Computed values

## interstitial O near the a-Al$_2$O$_3$/a-InGaZn$_4$O$_7$ interface, 4.3 Å into the amorphous InGaZn4O7 from interface 1, bonded to 1 Ga + 1 In + 2 Zn at charge 0, bonded to 2 Al + 1 In + 1 Zn at charge -2
r²SCAN results
remark: one site in one model; shallow levels aren't counted; includes a wider rearrangement of the stack; the defect moves or rebonds away from this site; its depth differs with its charge
stable charge state at the VBM of amorphous InGaZn$_4$O$_7$: 0.00 e
defect charge state with the Fermi level at the conduction band edge of amorphous InGaZn$_4$O$_7$: -2 e